First-principles data

When the (101) surface of Ru2CoAl3 [P4/mmm] (13.9 Å film) is calculated with mTASK (remark: doubtful: the cells may be in different spin or electronic states, so their differences needn't come from the stated change), the electronic DOS in a window of about ±0.2 eV centered on the Fermi energy is 0.647 states/eV per atom.
We ran r2SCAN on Al2In2CaSrTe4Se4 [P2] and found that its formation energy per atom is -1.10 eV per atom.
When Mg2Hg2Pb3GeAs8 [C2] is calculated with r2SCAN, the mean bond length at the Pb site for 4-fold coordination is 2.714 Å and the mean bond length at the Ge site for 4-fold coordination is 2.470 Å.
When the (100) face of NiSc3C4 [Immm] (3.4 Å film) is calculated with r2SCAN, the WF is 3.13 eV.
We ran PBEsol+SOC on the (100) surface of PuMn2Si2 [I4/mmm] (3.8 Å film) (remark: doubtful) and found that its WF is 3.84 eV.
We ran PBEsol+DMFT on P on the S site (PS) (site 3 of 5) in W3NbS5Te3 [P3m1] (1 in 15) and found that its highest long-lived on-site d-electron moment in the paramagnetic (PM) phase is 0.302 μB and its instantaneous d-shell moment (maximum over sites) is 1.728 μB.
We ran LDA on the (11-20) face of Cu2RhBa [R3m] (4.3 Å film) (remark: doubtful: it includes the strain energy of another functional's geometry) and found that its E_surf is 1.38 J/m2.
We ran r2SCAN+SOC on the (101) face of SnInCu [P4_2/mmc] (10.9 Å film) and found that its electronic DOS in a window of about ±0.2 eV centered on the Fermi energy is 0.374 states/eV per atom.